corundum (Al2O3), fluorine–germanium defect pair (FO–GeAl), charge +1, spin 1/2, about C1 symmetry, nucleus: O with 3 Al at 1.85 to 1.98 Å and 1 Ge at 2.13 Å, 2.13 Å from the atom with the most spin by r2SCAN on HSE06 geometries (remark: this charge is never the stable one) -> quadrupole coupling eQVzz/h of ¹⁷O 2.39 MHz, net spin on the atom (in its Voronoi cell) 0.089 electrons
hexagonal La2O3 (P-3m1, No. 164), nitrogen–hydrogen defect pair (N_{O}–H_{i}), charge +1, spin 1/2, on the O site with 6 La at a mean 2.73 Å, about C1 symmetry, nucleus: O with 4 La at 2.39 to 2.49 Å and 1 H at 2.41 Å, 3.02 Å from the atom with the most spin by r2SCAN on HSE06 geometries (remark: this charge is never the stable one) -> quadrupole coupling eQVzz/h of ¹⁷O -1.07 MHz, net spin on the atom (in its Voronoi cell) 0.035 electrons
MgO (Fm-3m, No. 225), mercury substitutional on magnesium (HgMg), charge -1, spin 1/2, about Oh symmetry, nucleus: O with 6 Mg at 2.10 to 2.11 Å, 3.64 Å from the atom with the most spin, mean of 8 alike by r2SCAN on HSE06 geometries -> quadrupole coupling eQVzz/h of ¹⁷O -0.02 MHz, net spin on the atom (in its Voronoi cell) 0.002 electrons
wurtzite ZnO (P63mc), Ag on Zn's site next to a vacancy of Zn, charge 0, spin 1/2, about Cs symmetry, nucleus: O with 3 Zn at 2.01 Å, with the most spin by r2SCAN on HSE06 geometries -> quadrupole coupling eQVzz/h of ¹⁷O -7.55 MHz, net spin on the atom (in its Voronoi cell) 0.600 electrons
rutile TiO2 (P4_2/mnm, No. 136), aluminum–fluorine defect pair (AlTi–FO), charge +1, spin 1/2, about C1 symmetry, nucleus: O with 3 Ti at 1.90 to 2.01 Å, 2.79 Å from the atom with the most spin, mean of 2 alike by r2SCAN on HSE06 geometries -> quadrupole coupling eQVzz/h of ¹⁷O 1.32 MHz, net spin on the atom (in its Voronoi cell) 0.027 electrons
tetragonal GeO2, chromium substitutional on germanium (CrGe), charge 0, spin 1, about D2h symmetry, nucleus: O with 3 Ge at 1.88 to 1.91 Å, 3.92 Å from the atom with the most spin, mean of 8 alike by r2SCAN on HSE06 geometries -> quadrupole coupling eQVzz/h of ¹⁷O 7.81 MHz, net spin on the atom (in its Voronoi cell) -0.001 electrons
monoclinic HfO2 (P2_1/c, No. 14), carbon–lanthanum defect pair (CO–LaHf), charge 0, spin 1/2, on the O site with 4 Hf at a mean 2.20 Å, about C1 symmetry, nucleus: O with 3 Hf at 2.02 to 2.14 Å, 4.49 Å from the atom with the most spin by r2SCAN on HSE06 geometries -> quadrupole coupling eQVzz/h of ¹⁷O -0.91 MHz, net spin on the atom (in its Voronoi cell) 0.017 electrons
ordered Hf0.5Zr0.5O2 (Pc, No. 7), aluminum–tungsten defect pair (AlHf–WHf), polar orthorhombic phase, Hf and Zr in alternate (001) planes, charge -2, spin 3/2, about C1 symmetry, nucleus: O with 1 Zr at 2.11 Å, 1 W at 2.13 Å and 1 Hf at 2.14 Å, 2.13 Å from the atom with the most spin by PBEsol on HSE06 geometries (remark: the sign means little, as η is near 1) -> quadrupole coupling eQVzz/h of ¹⁷O -2.02 MHz
zircon-type HfSiO4, fluorine–titanium defect pair (FO–TiHf), charge 0, spin 1/2, about Cs symmetry, nucleus: O with 1 Si at 1.63 Å, 1 Ti at 2.20 Å and 1 Hf at 2.21 Å, 2.2 Å from the atom with the most spin by r2SCAN on HSE06 geometries -> quadrupole coupling eQVzz/h of ¹⁷O 3.02 MHz, net spin on the atom (in its Voronoi cell) 0.011 electrons
β-Ga2O3, silver substitutional on gallium (AgGa), charge +1, spin 1/2, on the Ga site with 6 O at a mean 2.00 Å, about C1 symmetry, nucleus: O with 2 Ga at 1.87 to 2.00 Å and 1 Ag at 2.00 Å, 3.23 Å from the atom with the most spin by PBEsol on HSE06 geometries (remark: the sign means little, as η is near 1) -> quadrupole coupling eQVzz/h of ¹⁷O 7.91 MHz
monoclinic ZrO2, aluminum–hydrogen defect pair (Al_{Zr}–H_{i}), charge -1, spin 1/2, about C1 symmetry, nucleus: O with 4 Zr at 2.16 to 2.28 Å, 2.18 Å from the atom with the most spin by r2SCAN on HSE06 geometries (remark: this charge is never the stable one; the sign means little, as η is near 1) -> quadrupole coupling eQVzz/h of ¹⁷O 0.42 MHz
alpha-quartz SiO2 (P3_221, No. 154), magnesium–lithium defect pair (Mg_{Si}–Li_{i}), charge +1, spin 1, about C2 symmetry, nucleus: O with 2 Si at 1.60 to 1.63 Å, 2.5 Å from the atom with the most spin, mean of 2 alike by r2SCAN on HSE06 geometries (remark: the ground state is unsure) -> quadrupole coupling eQVzz/h of ¹⁷O -4.29 MHz, net spin on the atom (in its Voronoi cell) 0.083 electrons